DFT results

When a (110)-oriented surface of CuAlSeS (space group I2$_1$2$_1$2$_1$, #24) (top layer CuAlS$_2$, then CuAlSe$_2$, from the bulk band edges) is calculated with r2SCAN meta-GGA, the E$_{vac}$ − E$_{CBM}$ is 3.6 eV.

We ran r2SCAN meta-GGA on a (010)-oriented surface of Sc$_2$Se$_3$ (space group C2/m, #12) (top layer ScSe$_2$, then Sc$_2$Se$_2$, from the bulk band edges) and found that its E$_{vac}$ − E$_{CBM}$ is 4.4 eV.

When a (001)-oriented surface of Cs$_2$TeO$_4$ (space group Pnma, #62) (top layer O, then CsTeO, from the bulk band edges) is calculated with r2SCAN meta-GGA, the E$_{vac}$ − E$_{CBM}$ is 3.5 eV.

When the (100) surface of Sr2CoF6 (space group P21/c) (ending in F over Sr, F and F, from the bulk band edges) is calculated with r2SCAN+U, the E$_{vac}$ − E$_{CBM}$ is 1.5 eV.

When a (100)-oriented surface of Tl$_2$Hg$_3$S$_4$ (space group C2/c, #15) (top layer TlS, then S, from the bulk band edges) is calculated with HSE06 hybrid DFT, the E$_{vac}$ − E$_{CBM}$ is 3.5 eV.

When a (010)-oriented surface of Sc$_2$TiO$_5$ (space group Cmc2$_1$, #36) (top layer O, then O and ScTi, from the bulk band edges) is calculated with HSE06 hybrid DFT, the E$_{vac}$ − E$_{CBM}$ is 3.6 eV.

We ran r2SCAN+U on a (11$\bar{1}$)-oriented surface of Cs$_2$NaCoF$_6$ (space group C2/m, #12) (top layer Cs, then F, from the bulk band edges) and found that its E$_{vac}$ − E$_{CBM}$ is 3.9 eV.

We ran HSE06 hybrid DFT on the (100) surface of Mg4Te3Se (space group P-4m2) (ending in Mg2Te2 over Mg2TeSe, from the bulk band edges) and found that its E$_{vac}$ − E$_{CBM}$ is 3.5 eV.

We ran HSE06 hybrid DFT on the (100) KBiP2S7 surface (space group P2_1/c) (outermost layer KS2, subsurface S, from the bulk band edges) and found that its E$_{vac}$ − E$_{CBM}$ is 2.9 eV.

We ran HSE06 hybrid DFT on a (100)-oriented surface of LiAlSi (space group F$\bar{4}$3m, #216) (top layer half a plane of LiAl, then Si, from the bulk band edges) and found that its E$_{vac}$ − E$_{CBM}$ is 3.2 eV.

We ran HSE06 hybrid DFT on a (10$\bar{1}$0)-oriented surface of KAs$_4$O$_6$(N$_3$) (space group P6/mmm, #191) (top layer half a plane of O, then 2 As, from the bulk band edges) and found that its E$_{vac}$ − E$_{CBM}$ is 1.4 eV.

When a (021)-oriented surface of MnF$_5$ (space group Pnma, #62) (top layer half a plane of F, then F, 2 F, Mn, 2 F, half a plane of F and F, from the bulk band edges) is calculated with HSE06 hybrid DFT (remark: The electron affinity lies outside the usual range, so it may be wrong), the E$_{vac}$ − E$_{CBM}$ is 9.2 eV.

When the (210) surface of Al4Sb3As (space group P-43m) (ending in Al over 2 Sb, from the bulk band edges) is calculated with r2SCAN+rVV10, the E$_{vac}$ − E$_{CBM}$ is 3.8 eV.

When the (10-17) surface of CaLaPS (space group R3m) (ending in half a plane of Ca over S, from the bulk band edges) is calculated with HSE06 hybrid DFT, the E$_{vac}$ − E$_{CBM}$ is 2.6 eV.

We ran r2SCAN meta-GGA on a (11$\bar{2}$0)-oriented surface of Ge$_3$(PO$_4$)F$_3$ (space group R3, #146) (top layer GeF, then O, from the bulk band edges) and found that its E$_{vac}$ − E$_{CBM}$ is 2.7 eV.

When a (001)-oriented surface of SbAs$_3$Te$_6$ (space group P2$_1$/m, #11) (top layer Te, then Te and As, from the bulk band edges) is calculated with r2SCAN+rVV10, the E$_{vac}$ − E$_{CBM}$ is 4.2 eV.

When a (013)-oriented surface of kukharenkoite-(La) (Ba$_2$La(CO$_3$)$_3$F) (top layer F, then 4 O, from the bulk band edges) is calculated with r2SCAN meta-GGA, the E$_{vac}$ − E$_{CBM}$ is 1.5 eV.

When a (110)-oriented surface of trirutile Bi$_2$MgO$_6$ (top layer 3 O, then Bi$_4$Mg$_2$O$_6$, from the bulk band edges) is calculated with r2SCAN meta-GGA, the E$_{vac}$ − E$_{CBM}$ is 7.8 eV.

When a (0001)-oriented surface of ordered W$_{0.5}$Mo$_{0.5}$Se$_2$ (space group P$\bar{3}$m1, #164) (top layer Se, then Mo, Se, Se and W, from the bulk band edges) is calculated with HSE06 hybrid DFT, the E$_{vac}$ − E$_{CBM}$ is 3.9 eV.

We ran r2SCAN meta-GGA on the (111) surface of half-Heusler HfRhSb (space group F-43m) (ending in Hf over Rh, from the bulk band edges) and found that its E$_{vac}$ − E$_{CBM}$ is 2.6 eV.

When a (10$\bar{1}$0)-oriented surface of LiClO$_4$·3H$_2$O (space group P6$_3$mc, #186) (top layer 2 O, then ClOH$_2$, from the bulk band edges) is calculated with r2SCAN+rVV10, the E$_{vac}$ − E$_{CBM}$ is 1.9 eV.

We ran HSE06 hybrid DFT on a (0001)-oriented surface of SrZn(CO$_3$)$_2$ (space group R$\bar{3}$, #148) (top layer half a plane of Zn, then CO$_3$, from the bulk band edges) and found that its E$_{vac}$ − E$_{CBM}$ is 1.6 eV.

When a (01$\bar{1}$)-oriented surface of C$_{22}$H$_{18}$CuLu$_2$N$_2$O$_{18}$ (space group P$\bar{1}$, #2) (top layer H (out of CH), then 3 H (out of CH$_4$), C, CH (out of CH$_4$), C (out of CH) and H, from the bulk band edges) is calculated with r2SCAN+rVV10, the E$_{vac}$ − E$_{CBM}$ is 3.3 eV.

We ran HSE06 hybrid DFT on the (100) surface of BaSrCu2O4 (space group Amm2) (ending in SrCuO2 over BaCuO2, from the bulk band edges) and found that its E$_{vac}$ − E$_{CBM}$ is 1.6 eV.